Simulation summary

* F on a 3-fold site in a 2.1 nm HfO$_{2}$ film over a 1.45 nm SiO$_{2}$ interfacial layer with a −0.14 V dipole layer: VASP (PBEsol, Makov-Payne) BE 0.000 eV, log10 of the threshold voltage shift in mV -0.631, log10 of the gate leakage J$_{leak}$ in A cm⁻² -3.43, random telegraph noise as log₁₀(RTN/µV) 1.94